parallel bilayer of CdI2-type PbCl2 on InSe in AbbA AbC stacking, sites lettered from the bottom, anions in capitals, strained to a common lattice
functional: optB86b-vdW
remark: not checked against measurements; sensitive to the choice of valence shells
energy relative to AbbA BcA stacking: 78.09 meV per unit cell
interlayer spacing between the facing atomic planes: 3.688 Å